B₁₄Se₅ (Cm, No. 8) by r2SCAN meta-GGA → r2SCAN electronic dielectric constant 6.29
antiperovskite Mg₃SbN by r2SCAN meta-GGA → r2SCAN electronic dielectric constant 10.41